Computed values

PET-OMat-S (machine-learned potential) gives InAlN2 in P3m1 a C44 of 69.17 GPa.

MACE-MPA-0 (machine-learned potential) gives PtNiAl3 in P3m1, no. 156 a C44 of 79.65 GPa.

PET-OMAD-S (machine-learned potential) gives In3Ga2P5 in I-4m2, no. 119 a C44 of 44.42 GPa.

PET-OMat-S (machine-learned potential) gives CaSiGe in R3m a C44 of 39.77 GPa, an isotropic Poisson ratio (VRH) of 0.192, a longitudinal wave velocity of the polycrystalline aggregate of 5.705 km/s, a transverse elastic wave velocity in the polycrystal of 3.522 km/s and a Debye characteristic temperature from elastic data of 403.9 K.